r²SCAN+rVV10 gives tetragonal TiWO5 (I4mm) an atomic volume of 17 Å³ per atom.
HSE06@PBE predicts that spinel Y2CdS4 (Fd-3m) has a computed band gap of 2.1 eV.